DFT results

compound, symmetry, system, functional, result
CdHgZn2S4, I-4, "neutral Cd vacancy, 32-atom cell, from the pure elements", r²SCAN, E_form 4.1 eV
CaFeGe2Ir, "I-4m2, no. 119", "Ba at the Ca position (Ba_{Ca}), 1 in 5", HSE, density of electronic states g(E) within roughly 0.4 eV on either side of the Fermi level 0.319 states/eV per atom; spin polarization near the Fermi level 20.60 %; net spin magnetic moment per cell 16.22 μB; max. atomic spin moment m_s 3.259 μB